Computed values

Q: What does r2SCAN meta-GGA give for ordered Hf₀.₂₅Ti₀.₇₅Ge (Pmmm, no. 47) (+1.12% [100]/[010] shear strain)?
A: The average nearest-neighbour interatomic distance is 2.632 angstrom, the minimum distance from Ti to its nearest neighbors is 2.598 angstrom and the maximum first-shell bond length around titanium is 3.072 angstrom.

Task: estimate the PET-OMat-S (machine-learned potential) result for La₃Sb₅V (P6₃/mcm, no. 193).
Answer: elastic tensor component C44 27.60 GPa, Poisson's ratio (Hill) 0.281, speed of sound (longitudinal, polycrystalline) 3.664 km s⁻¹, transverse elastic wave velocity in the polycrystal 2.022 km s⁻¹ and Debye temperature derived from elastic moduli 222.2 K

Task: estimate the HSE12s result for Cu₂Fe₃Pt₃ (Cmmm, no. 65).
Answer: calculated band-gap energy 0.00 eV

Task: estimate the MACE-MPA-0 (machine-learned potential) result for antiperovskite Cu₄N.
Answer: lowest optical-branch frequency at the BZ center (negative for an imaginary mode) 92.05 cm-1